Computed values

Crystal  Symmetry  Case  Method  Remark  Result
CaMgAg$_6$  Pmm2  -  PBEsol  -  cell parameter a 4.806 Å; b-axis length 5.947 Å; unit-cell edge length c 5.112 Å
Zr$_4$S$_2$Se$_5$Te  P3m1  -  r2SCAN+D3(BJ)  -  cell parameter a 3.776 Å; unit-cell edge length c 24.71 Å
LiLa$_2$FeO$_6$  R$\bar{3}$  Sc on the La site, 1/8 substitution  r2SCAN  not the ground state  cell parameter a 5.446 Å; unit-cell edge length c 13.07 Å; doped-site bond distance d$_{avg}$, averaged over the 9 nearest neighbours 2.471 Å; change in cell volume per atom -0.190 %
β-tellurium trioxide  -  Se on the Te site, 1/8 substitution  r2SCAN  -  cell parameter a 4.905 Å; unit-cell edge length c 12.98 Å; doped-site bond distance d$_{avg}$, averaged over the 6 nearest neighbours 1.830 Å; change in cell volume per atom -2.308 %